amorphous InGaZnO$_{4}$ quenched at 270 K/ps, O atom (bonded to 2 Ga and 1 Zn; 3.56 Å from the defect) at interstitial H (charge -1; as H on metal; nearest metals Zn at 1.7 Å, In at 1.9 Å, Zn at 2.6 Å, Ga at 2.8 Å and Ga at 3.0 Å) by HSE06 on r2SCAN geometries (remark: such values missed their lab check; a learned potential made the glass; usually not the lowest form at this charge) -> ¹⁷O quadrupolar coupling constant C_Q 6.09 MHz
In-Ga-Zn oxide (amorphous, 2:2:1 metal atomic ratio), O atom (bonded to 2 In and 1 Ga; 2.99 Å from the defect) at interstitial H (charge -1; as H on metal; nearest metals Ga at 1.8 Å, In at 1.9 Å, Ga at 2.8 Å, In at 3.1 Å and In at 3.3 Å) by LAK on r2SCAN geometries (remark: such values missed their lab check; a learned potential made the glass; usually not the lowest form at this charge) -> ¹⁷O quadrupolar coupling constant C_Q 4.46 MHz
In-Ga-Zn oxide (amorphous, 2:1:1 metal atomic ratio), O atom (bonded to 2 In and 1 Ga at 1.85 to 2.14 Å), quenched structure 3, no defects by HSE06 on r2SCAN geometries (remark: such values missed their lab check; a learned potential made the glass) -> ¹⁷O quadrupolar coupling constant C_Q 4.51 MHz